Computed values

KNiIO6 [P312]
functional: HSE
calculated energy gap: 3.28 eV

YbCo2Ge2 [I4/mmm]
functional: HSE
calculated energy gap: 0.00 eV

Ni6PdPt3 [P21/m]
functional: HSE
calculated energy gap: 0.00 eV

Sr4CrTaO8 [Cmmm]
functional: HSE
calculated energy gap: 4.34 eV

LiNiPaS3 [P21/m]
functional: HSE
calculated energy gap: 0.64 eV

K2CeHgS4 [P2/m]
functional: HSE
calculated energy gap: 1.37 eV

AgCuSe [C2/m]
functional: HSE
calculated energy gap: 0.00 eV

Y3Mn3S8 [R-3m]
functional: r²SCAN
calculated energy gap: 0.00 eV

TlCuAmSe3 [Cmcm]
functional: HSE
calculated energy gap: 0.00 eV

Ba4PtAs [I4/mcm]
functional: r²SCAN
calculated energy gap: 0.00 eV

inverse spinel MgGa2O4 [Imma]
functional: HSE
calculated energy gap: 4.55 eV

SrCd2Ge2 [I4/mmm]
functional: r²SCAN
calculated energy gap: 0.00 eV

Cd2UO5 [C2/c]
functional: HSE
calculated energy gap: 3.91 eV

La2ScCrS6 [P21/c]
functional: HSE
calculated energy gap: 2.04 eV

AlRhO3 [P63/mmc]
functional: r²SCAN
calculated energy gap: 2.23 eV

YMoON2 [P1]
functional: HSE
calculated energy gap: 0.00 eV

KBaPdF6 [Cm]
functional: HSE
calculated energy gap: 2.90 eV

HfV3O9 [Cc]
functional: HSE
calculated energy gap: 1.84 eV

Cd2Sn2As3P [C2]
functional: HSE
calculated energy gap: 0.51 eV

FeCo4Pt [P6/mmm]
functional: HSE
calculated energy gap: 0.00 eV

LaFeO3 [Imma]
functional: HSE
calculated energy gap: 3.68 eV

C4H6Ag2F6O7S2 [P-1]
functional: HSE
calculated energy gap: 4.76 eV

Na3LiAg4F8 [C2/m]
functional: HSE
calculated energy gap: 3.23 eV

KPu2SnCl8 [P2/m]
functional: r2SCAN+U
calculated energy gap: 0.00 eV